With r²SCAN+rVV10, we obtain for the band of the bend of CH bonded to two C and Hf (mixed with the C-C stretch of CH bonded to two C and Hf; the highest in wavenumber of 5 such; 2 modes per cell) at the reacting site after the step O-Hf(C5H5)(NMe2)(OH)* + H2O → O-Hf(C5H5)(OH)2* + HNMe2 (earlier: HfCp(NMe2)3 binds at O-H and loses NMe2 as HNMe2, then H2O replaces the grafted group's NMe2 with OH, releasing HNMe2) on hydroxylated (101) face of α-cristobalite SiO2 with 4.9 OH nm⁻² present as single silanols (1.6 nm² surface cell) (remark: not checked against measurements; the product may have lower forms) an IIR per cell (E ⊥ surface) of 0.9 km/mol.
With RPBE, we obtain for a Ga dangling bond (backed by three As) near the interface of Al2O3 on In0.5Ga0.5As(110) (1.2 Å into the In0.5Ga0.5As from interface 1, the upper (110) face of In0.5Ga0.5As against Al2O3, total charge 0, reaction: Ga-H + H2O → Ga-OH + H2) (remark: one path at one site in one model; not checked against measurements) an initial-state energy relative to the isolated neutral passivated site and gas-phase H2O of 0.21 eV and an energy of the transition state with respect to a lone neutral passivated site and a free H2O molecule of 0.98 eV.
Calculations on the splitting of surface-bound SiClI into surface-bound SiCl and one iodine adatom on the molybdenum/silicon-terminated (110) face of tetragonal MoSi2 with r²SCAN+rVV10//rev-vdW-DF2 (remark: not checked against measurements) yield a ΔrE for separately adsorbed species of -0.31 eV.
With r2SCAN meta-GGA, we obtain for the recoil ejection of NH3 from the surface of AlN(0001) fully capped at the top Al atoms by NH2 (three in four) and NH3 (one in four) (1.00 nm² cell, 0 K, initial velocity along the outward normal given to the whole NH3 unit, which is anchored by 1 N-Al bond and whose N sits 0.61 Å below the top atom) (remark: not checked against measurements) an energy to remove a neutral NH3 fragment to infinity without any relaxation of 2.46 eV.